{"compound": "ordered Sr1.5Ca0.5HfSnO6", "space_group": "P-4, #81", "method": "MACE-MPA-0 (machine-learned potential)", "remark": "doubtful: the cell and its end members may not have kept one structure", "mixing enthalpy with respect to I4/m Sr2HfSnO6 and I4/m Ca2HfSnO6 [meV atom⁻¹]": 2.585}
{"compound": "CaHfO6SnSr", "space_group": "I-4, #82", "method": "MACE-MPA-0 (machine-learned potential)", "mixing enthalpy with respect to I4/m Sr2HfSnO6 and I4/m Ca2HfSnO6 [meV atom⁻¹]": 0.217}